Calculated properties

the EDA-assisted Si–Si hydrolysis step in aqueous silicon etching (cluster model Si(SiH3)(OH)2-SiH3) (associative attack at 1 molar etchant, with 3 more water molecules included explicitly) was studied in B3LYP-D4/C-PCM (remark: this method missed its lab check), where its ΔG at 25 °C from the lower to the upper of the two points defining the ωB97M-V barrier equals 52.1 kJ mol⁻¹.
the nucleophilic cleavage by F⁻ of the Si–N bond in the Si(NH2)2F-NHSiH3 cluster model of Si3N4 in aqueous media (no further explicit waters, etchant at 1 mol/L, associative path) was studied in B3LYP-D4/C-PCM (remark: this method missed its lab check; with so few waters the separated reactants lie too high, so the etchant seems too reactive; ωB97M-V's Si-N barriers are far below those from measured etch rates), where its ΔG at 25 °C from the lower to the upper of the two points defining the ωB97M-V barrier equals 128.2 kJ mol⁻¹.
Within B3LYP-D4/C-PCM, the aqueous cleavage of the Si-O bond of Si(OH)F2-OSiH3 (a cluster model of SiO2) by HF2⁻ (1 further explicit water, etchant at 1 mol/L, associative path) (remark: this method missed its lab check; with so few waters the separated reactants lie too high, so the etchant seems too reactive) is found to have a ΔG at 25 °C from the lower to the upper of the two points defining the ωB97M-V barrier of 46.2 kJ mol⁻¹.
Within B3LYP-D4/C-PCM, the aqueous hydrolysis of the silicon model compound Si(SiH3)2F-SiH3 at the Si-Si bond (associative mechanism, in pure water, 3 extra water molecules treated explicitly) (remark: this method missed its lab check) is found to have a ΔG at 25 °C from the lower to the upper of the two points defining the ωB97M-V barrier of 113.1 kJ mol⁻¹.
the aqueous cleavage of the Ge-Si bond of GeH-Si at a corner of a ten-atom cage cut from silicon and capped with H, as on a (111) face, with Si elsewhere (a cluster model of SiGe) by OH⁻ (reactants plus 3 explicit H2O, etchant conc. 1 M, direct non-adduct route) was studied in B3LYP-D4/C-PCM (remark: this method missed its lab check; ωB97M-V's barriers for Ge and SiGe are far above those from measured etch rates), where its ΔG at 25 °C from the lower to the upper of the two points defining the ωB97M-V barrier equals 129.3 kJ mol⁻¹.
Within B3LYP-D4/C-PCM, the aqueous cleavage of the Si-C bond of Si(OH)3-C≡CH (a cluster model of a low-k film, as made or after a plasma) by OH⁻ (associative attack at 1 molar etchant, with 3 more water molecules included explicitly) (remark: this method missed its lab check) is found to have a ΔG at 25 °C from the lower to the upper of the two points defining the ωB97M-V barrier of 74.8 kJ mol⁻¹.
Within B3LYP-D4/C-PCM, the aqueous cleavage of the Ge-O bond of GeCl(OH)2-OGeH3 (a cluster model of GeO2) by HF2⁻ (3 further explicit waters, etchant at 1 mol/L, associative path) (remark: this method missed its lab check) is found to have a ΔG at 25 °C from the lower to the upper of the two points defining the ωB97M-V barrier of 28.3 kJ mol⁻¹.
the wet-etch step in which aqueous F⁻ breaks the Si-Ge bond of the SiGe cluster model Si(GeH3)2(OH)-GeH3 (associative attack at 1 molar etchant, with 3 more water molecules included explicitly) was studied in B3LYP-D4/C-PCM (remark: this method missed its lab check; ωB97M-V's barriers for Ge and SiGe are far above those from measured etch rates), where its ΔG at 25 °C from the lower to the upper of the two points defining the ωB97M-V barrier equals 61.7 kJ mol⁻¹.
the rupture of the Si–N linkage upon OH⁻ attack on Si(NHSiH3)F2–NHSiH3 (a molecular model of silicon nitride) in aqueous media (associative attack at 1 molar etchant, with 3 more water molecules included explicitly) was studied in B3LYP-D4/C-PCM (remark: this method missed its lab check; ωB97M-V's Si-N barriers are far below those from measured etch rates), where its ΔG at 25 °C from the lower to the upper of the two points defining the ωB97M-V barrier equals 49.8 kJ mol⁻¹.
Within B3LYP-D4/C-PCM, the aqueous cleavage of the Si-C bond of Si(OH)2F-CH3 (a cluster model of a low-k organosilicate) by F⁻ (3 further explicit waters, etchant at 1 mol/L, associative path) (remark: this method missed its lab check) is found to have a ΔG at 25 °C from the lower to the upper of the two points defining the ωB97M-V barrier of 192.5 kJ mol⁻¹.
Within B3LYP-D4/C-PCM, the oxidation of the Si–C bond in Si(OSiH3)3-CH3 (a cluster model of a low-k organosilicate dielectric) by aqueous H2SO5 (3 extra waters included explicitly, relative to the preassociated etchant at 1 M, multistep oxidation path) (remark: this method missed its lab check) is found to have a ΔG at 25 °C from the lower to the upper of the two points defining the ωB97M-V barrier of 152.9 kJ mol⁻¹.
the silicon nitride wet-etch step in which H2O cleaves the Si-N bond of the model cluster Si(NH2)F2-NHSiH3 in aqueous solution (associative mechanism, in pure water, 3 extra water molecules treated explicitly) was studied in B3LYP-D4/C-PCM (remark: this method missed its lab check; probably overstates the barrier, as another protonated group would leave first; another path, with a much lower barrier, may be taken instead; ωB97M-V's Si-N barriers are far below those from measured etch rates), where its ΔG at 25 °C from the lower to the upper of the two points defining the ωB97M-V barrier equals 62.4 kJ mol⁻¹.